Computed values

When tetragonal In2ZrLi [P4/mmm] is calculated with r2SCAN, the formation energy is -0.40 eV per atom. We ran r2SCAN on cubic SrGe3 [Pm-3m] and found that its formation energy is -0.08 eV per atom. When monoclinic BeBaSiO4 [Cm] is calculated with r2SCAN, the formation energy is -3.18 eV per atom. When hexagonal ZrThB4 [P6/mmm] is calculated with PBEsol, the formation energy is -0.78 eV per atom. When tetragonal Os2LaSrN4 [I4/mmm] is calculated with r2SCAN, the formation energy is -0.72 eV per atom. When orthorhombic TiCuKTe3 [Cmcm] is calculated with r²SCAN+rVV10, the formation energy is -0.79 eV per atom. When Y2Ga3Ge3 [Amm2] is calculated with r²SCAN+rVV10, the formation energy is -0.47 eV per atom. We ran r²SCAN+rVV10 on BS [C2/m] and found that its formation energy is -0.49 eV per atom.